Calculated properties

DD-PBE0 run on an interstitial O2 molecule in amorphous In-Ga-Zn oxide (In:Ga:Zn = 3:1:1), at a site beside a void where it rests at charge 0 as a triplet O2 molecule, with O bonded to no metal, and O bonded to no metal (remark: a learned potential made the glass; not checked against measurements, and a related check on crystals missed; one site in one model; includes a lasting rearrangement of the glass) finished: (2−/0) charge transition level below the CBM = 0.88 eV, (2−/−) charge transition level below the CBM = 1.04 eV
HSE06 run on alpha-alumina (space group R-3c, no. 167), (Ca(Al) + Y(Al)) complex, charge 0, spin 1/2, about C1 symmetry, nucleus: Y with 8 O at 2.07 to 3.00 Å, part of the defect, 4.13 Å from the atom with the most spin (remark: the isotropic part lacks core polarization) finished: ⁸⁹Y isotropic hyperfine coupling constant = -11.8 MHz, Y-89 axial HFCC b (A∥ = a_iso + 2b) = -4.19 MHz
rev-vdW-DF2 run on Si2H6 adsorbed on Si-terminated MnP-type RhSi(011) (axes b < a < c) precovered with 4.4 PF3 per nm², 1.58 nm² cell (remark: an adsorbed state may be short-lived) finished: r_max(Si–H), adsorbate-internal bonds = 1.50 Å, d_Si–Si of the adsorbed species = 2.35 Å
r2SCAN run on hydrogen interstitial near the heterointerface of an amorphous Y2O3 film on amorphous SiO2, 3.7 Å into the amorphous Y2O3 from interface 1, bonded to 1 O at charge +1, bonded to 3 Y at charge -1 (remark: one site in one model; a metastable level in HSE06; includes a wider rearrangement of the stack; the H stays a proton, with its electrons on the stack's own atoms; its depth differs with its charge; the same calculation in HSE06 missed its lab check) finished: (+1/0) charge transition level above the a-Y2O3 VBM = 4.11 eV, (0/-1) charge transition level above the a-Y2O3 VBM = 0.34 eV
LC-ωPBE-D3(BJ)/SMD//B3LYP-D4 run on Si-Ge bond breaking by H2O, with assistance from NH3, in the water-solvated Si(OH)3-GeH3 cluster model of SiGe, 3 further explicit waters, etchant at 1 mol/L, associative path (remark: this method missed its lab check) finished: Gibbs free energy of association of the separated reactants into the reactant complex at 25 °C = 10.8 kJ mol⁻¹, first transition-state free energy referenced to the reactants at infinite separation (silicon–oxygen bond formation, 25 °C) = 62.3 kJ mol⁻¹, Gibbs free energy of the first intermediate (adduct) relative to the separated reactants at 25 °C = 55.0 kJ mol⁻¹, free energy of intermediate 2 (an adduct) with respect to the isolated reactants at 25 °C = 42.3 kJ mol⁻¹, ΔG(isolated reactants → IM3) at 25 °C (bond broken and new group on the center in IM3) = 15.7 kJ mol⁻¹, free energy of the H-transfer transition state TS4 relative to the isolated reactants at 25 °C = 21.3 kJ mol⁻¹
harmonic transition-state theory on r²SCAN+rVV10//rev-vdW-DF2 run on dissociation of adsorbed CH2CHNCH into CHCHNCH* and H* on Al-terminated NiAl(100) (remark: the same calculation in rev-vdW-DF2 missed its lab check on barriers) finished: log10 of the forward rate constant in s⁻¹ at 200 °C = 6.1, log10 of the forward rate constant in s⁻¹ at 300 °C = 7.3, log10 of the forward rate constant in s⁻¹ at 400 °C = 8.2, base-10 logarithm of the per-site reverse rate constant in s⁻¹ at 300 °C and unit coverages = 2.9
r2SCAN run on cubic SrTiO3 (Pm-3m) with Nb on 6.25% of the Ti sites (1.0×10²¹ cm⁻³), periodic array of neutral dopants, at the undoped r2SCAN lattice, no spin-orbit coupling (remark: the same calculation in HSE06 missed its lab check; forms that distort the whole host were lower) finished: height of the Fermi level above the valence band top = 2.532 eV, m*_opt (electrons) = 0.718 m0, ħω_p = 1.42 eV
r2SCAN run on amorphous In-Ga-Zn oxide (In:Ga:Zn = 5:1:6), Zn atom (with a share of the trapped electrons; neighbours O at 1.92, 2.04 and 2.36 Å; nearest metal Zn at 2.43 Å; 1.55 Å from the defect) at an O vacancy with one H 2.4 Å away (charge -1; as H on metal; the missing O was bonded to 1 In and 2 Zn; the metals nearest to the vacant site are Zn at 1.5 Å, Zn at 1.6 Å, In at 2.4 Å, Zn at 2.8 Å and Zn at 2.9 Å) (remark: such values missed their lab check; a learned potential made the glass; it may ionize in a larger cell; metals trap two of the electrons, and in HSE06 such forms are almost never as stable as charge +1) finished: ⁶⁷Zn NMR quadrupolar coupling parameter C_Q = 33.5 MHz, electric-field-gradient (EFG) asymmetry η = 0.68
rev-vdW-DF2 run on clean p(2×2)-reconstructed Ge(100) surface with asymmetric dimers, band of the umbrella of CH3 bonded to C (mixed with the wag of CH2 bonded to C and N; 4 modes per cell) at the reacting site after the step Hf(NEtMe)4 → Hf(NEtMe)3* + NEtMe*, 1.3 nm² cell (remark: not checked against measurements; the product may have lower forms) finished: IR intensity per cell with the field normal to the surface = 1.5 km/mol
ωB97X-D3(BJ) run on gas-phase silylation Rh(Me-amd)(CO)2 + SiH4 → Rh(SiH3)(CO)2 + HMe-amd, HMe-amd: N,N'-dimethylacetamidine, Me-amd: N,N'-dimethylacetamidinate finished: ΔS‡ for the singlet path at 298 K and a pressure of 1 bar, referenced to separated reactants = -143.0 J/(mol K), ΔZPE‡ (singlet path, relative to separated reactants) = 0.8 kJ mol⁻¹
r2SCAN run on Pb-doped Si3Ge (P-4m2, 1.04% of Si sites substituted, 3.8×10²⁰ cm⁻³), ordered alloy, periodic array of neutral dopants, site beside 2 Si and 2 Ge, at the undoped r2SCAN lattice, site symmetry mm2, no spin-orbit coupling (remark: not checked against measurements; another form is close in energy, and other methods may prefer it) finished: conduction band velocity normalized to the undoped band's at the level one electron per dopant would reach (corrected for the dopant array's band folding) = 0.99, spectral weight of the unfolded conduction band at the level corresponding to one electron per dopant = 98 %, proportion of conduction-band wavefunction weight on Pb sites at EF assuming one electron per dopant = 0.7 %, contribution of the replaced host atom to the conduction band before doping, at the Fermi level for one electron per dopant = 0.7 %
HISS run on Sb replacing the dangling-bond Ge (backed by two Ge and one O) near Al2O3 on Ge(001), 0.8 Å into the Ge from interface 1, the upper (001) face of Ge against Al2O3 (remark: one site in one model; the same calculation in HSE06 missed its lab check) finished: 0/-1 CTL with respect to the VBM of Ge = 0.83 eV
r²SCAN+rVV10 run on hydroxylated α-quartz SiO2(10-10) with 7.6 vicinal silanols nm⁻², etch step (*O)Si(OH)3 + H2O(g) → *OH + Si(OH)4(g) (H2O breaking the last Si-O back bond; once the site has reacted with 2 H2O), 1.31 nm² cell finished: interatomic distance between the newly bonded O and H atoms in the product = 0.98 Å
RPBE run on GeTe (space group R3m), polar rhombohedral structure, in tension along [10-1-1], other stresses relaxed (remark: not checked against measurements; the functionals may not fail in the same way) finished: critical engineering strain εc at peak tensile stress = 7.5 %
r2SCAN run on molybdenum (Mo) (space group Im-3m, no. 229), (100) cleavage through a layer of interstitial C, 2.52 C per nm² or 1 per 4 primitive cells of the plane, neutral cell, cut between atomic planes 1.58 Å apart (remark: not checked against measurements; r2SCAN probably overstates the clean faces' magnetism) finished: rigid ΔW_sep per C atom (doped minus pure crystal) = -1.78 eV, critical cleavage stress σc for rigid separation = 40.1 GPa, relative shift of the maximum traction from the pure-crystal value = -6.4 %
binary-encounter-Bethe (BEB) theory on G0W0 levels//ωB97X-D3(BJ) run on gaseous ZnEt(OH), name: ethyl(hydroxo)zinc (remark: not checked against measurements) finished: total cross section for ionization by electron impact at 100 eV = 10.9 Å², total cross section for ionization by electron impact at 200 eV = 9.32 Å², total cross section for ionization by electron impact at 500 eV = 5.97 Å², total cross section for ionization by electron impact at 1000 eV = 3.79 Å²
HSE06 on r²SCAN+rVV10 geometries run on α-PbO2-type TiO2 with 1 Y for Ti and 1 P for Ti in 16 formula units, lowest arrangement found, stress-free, space group P1 (remark: not checked against measurements; the α-PbO2-type cell is partly reconstructed; the α-PbO2-type cell's phonons weren't tested) finished: calculated band gap = 4.29 eV
rev-vdW-DF2 run on pristine AlN(10-10), ordered monolayer of the thiol C11H22S (R-SH → RS* + H*, R = undec-10-enyl, H* on a surface anion), 4.32 molecules per nm², 2 per cell (remark: this kind of calculation missed its lab check; such tilts were far too large) finished: average tilt of the tails away from the perpendicular to the surface = 39.5 deg
r2SCAN run on amorphous In-Ga-Zn oxide (In:Ga:Zn = 2:3:1), O atom (bonded to 2 In and 1 Ga; 2.55 Å from the defect) at an O vacancy holding one H (charge +1; as H on metal; the missing O was bonded to 1 In, 2 Ga and 1 Zn; nearest metals Ga at 2.0 Å, Zn at 2.1 Å, In at 2.3 Å, Ga at 2.4 Å and Ga at 3.4 Å) (remark: such values missed their lab check; a learned potential made the glass; includes a lasting rearrangement of the glass) finished: ¹⁷O quadrupole coupling C_Q (eQV_zz/h) = 4.61 MHz, electric-field-gradient (EFG) asymmetry η = 0.43
r2SCAN run on N on O's site with added H near the interface of amorphous SiO2 on β-Ga2O3(-201), 3.1 Å into the β-Ga2O3 from interface 1 (remark: one site in one model; a metastable level in HSE06; the passivant doesn't stay bonded at the defect; the same calculation in HSE06 missed its lab check) finished: ε(+2/+1) − E_VBM(β-Ga2O3) = 0.11 eV, ε(+1/0) − E_VBM(β-Ga2O3) = 0.27 eV
HSE06 on r²SCAN geometries run on amorphous oxide of In and Ga in the atomic ratio 3:1, In atom (neighbours O at 2.07, 2.09, 2.11, 2.13 and 2.36 Å; nearest metal In at 3.26 Å; 1.96 Å from the defect) at an O vacancy with one H 3.2 Å away (charge 0; as H on metal; the missing O was bonded to 4 In; the metals nearest to the vacant site are In at 1.9 Å, In at 2.0 Å, In at 2.4 Å, In at 3.8 Å and In at 3.8 Å) (remark: a learned potential made the glass; it may ionize in a larger cell; this form is never the stable one in HSE06) finished: site-projected s spin magnetisation (PAW sphere) = 0.018 electrons, p-orbital spin population in the atom's PAW sphere = 0.014 electrons, d-projected spin population within the atomic PAW sphere = 0.007 electrons
LC-ωPBE-D3(BJ)/SMD//B3LYP-D4 run on the aqueous cleavage of the Si-Si bond of SiF3-SiH2CH3 (a cluster model of carbon-doped silicon) by water, 3 further explicit waters, in pure water, associative path (remark: this method missed its lab check; the change with temperature is unreliable; a lower path may exist) finished: log₁₀(k_TST/s⁻¹) per bond (pure H₂O, 80 °C) = -8.1, log₁₀(k_TST/s⁻¹) per bond (pure H₂O, 160 °C) = -5.8
PBEsol on HSE06 geometries run on MgO (space group Fm-3m), N on O's site next to a vacancy of O, charge +2, spin 1/2, about C2 symmetry, nucleus: O with 6 Mg at 2.09 to 2.12 Å, 3.03 Å from the atom with the most spin, mean of 2 alike finished: isotropic hyperfine parameter a for ¹⁷O = -1.49 MHz, anisotropic part b of the ¹⁷O hyperfine interaction (A∥ = a_iso + 2b) = -3.82 MHz, nuclear quadrupole coupling constant of ¹⁷O = -0.29 MHz, site spin magnetisation (Voronoi-cell integration) = 0.022 electrons
HSE06 run on an O vacancy near the interface of HfSiO4 on Si(001), 2.7 Å into the amorphous HfSiO4 from interface 1, the upper (001) face of Si against HfSiO4, total charge +1, reaction: H in the O vacancy → the vacancy + H on a nearby anion (remark: one path at one site in one model; not checked against measurements) finished: forward energy barrier = 1.75 eV
HSE06 on r²SCAN geometries run on indium phosphide (InP) (space group F-43m, no. 216), In-site Al at the 90° P-core Shockley partial, Burgers vector 1/6⟨112⟩, line along ⟨110⟩, glide plane (111), core structure: glide set, with the double-period reconstruction, one defect per 16.7 Å of line (remark: the same calculation in r2SCAN missed its lab check in Si) finished: defect–dislocation interaction energy at defect charge q = 0, with attraction counted as positive = 0.20 eV
r²SCAN+rVV10 run on single Co adatom on Cu(111) with Ta in a quarter of its top layer (remark: the adatom is metastable, as it's lower once it enters or rearranges the surface; functionals disagree on its spin; the added element's arrangement is assumed) finished: exchange-reaction energy with a surface atom = -1.116 eV
B3LYP-D4/C-PCM run on second intermediate in the aqueous cleavage of the Si-P bond of SiF3-PH2 (a cluster model of phosphorus-doped silicon) by water, 3 further explicit waters, in pure water, associative path; at this point: adduct finished: Si(central)–P(leaving) bond length = 2.265 Å, silicon–oxygen distance in the new bond = 1.693 Å, bond angle between the newly attached and departing groups = 119 deg
LAK on r²SCAN geometries run on amorphous oxide of In and Zn in the atomic ratio 1:5, Zn atom (bonded to 4 O; 3.25 Å from the defect) at an O vacancy with one H 2.6 Å away (charge +1; as H on metal; the missing O was bonded to 1 In and 3 Zn; the metals nearest to the vacant site are Zn at 2.4 Å, Zn at 2.6 Å, Zn at 2.7 Å, In at 2.9 Å and Zn at 3.1 Å) (remark: such values missed their lab check; a learned potential made the glass; includes a lasting rearrangement of the glass) finished: ⁶⁷Zn NMR quadrupolar coupling parameter C_Q = 26.7 MHz
HSE06 run on normal Si-N bond in the near-interface region of the Si3N4/Si(001) stack, 1.8 Å into the amorphous Si3N4 from interface 1, total charge 0, reaction: among the atoms of Si-N + H2, a step that breaks H-H and forms Si-H, Si-H and N-H (remark: one path at one site in one model; not checked against measurements) finished: IS energy referenced to the separated reactants, neutral site and gas-phase H2 = 0.27 eV, formation energy of the final state from the neutral site and gas-phase H2 = 1.25 eV
HSE06 at r²SCAN's lattice run on hexagonal germanium dioxide, (V(Ge) + H(i)) complex, charge -1, C1 symmetry, local vibrational mode: the 3rd highest of 5, mostly of atoms other than the defect's H and O, in a phonon gap (remark: its lab check passed, but had no case like this) finished: harmonic wavenumber for a supercell of 72 lattice sites with single-k-point sampling = 810 cm^-1
transition-state theory on RPBE with PBEsol's prefactor run on Sb/Pt(111) (single adatom, B step, triangular microfacet) (remark: the same calculation in r2SCAN+rVV10 missed its lab check on barriers; the program warned about an electronic state) finished: rate constant k(25 °C) per path for descent of the step by hopping = 250 s⁻¹, rate constant k(100 °C) per path for descent of the step by hopping = 25000 s⁻¹, rate constant k(250 °C) per path for descent of the step by hopping = 4.7e+06 s⁻¹, rate constant k(400 °C) per path for descent of the step by hopping = 8.6e+07 s⁻¹
r2SCAN run on amorphous Ga-Zn oxide (Ga:Zn = 5:1), O atom (bonded to 2 Ga and 1 Zn; 3.75 Å from the defect) at an O vacancy (charge 0; the missing O was bonded to 3 Ga; nearest metals Ga at 1.5 Å, Ga at 1.8 Å, Ga at 2.4 Å, Zn at 3.2 Å and Ga at 3.5 Å) (remark: such values missed their lab check; a learned potential made the glass) finished: ¹⁷O quadrupole coupling C_Q (eQV_zz/h) = 6.35 MHz, electric-field-gradient (EFG) asymmetry η = 0.67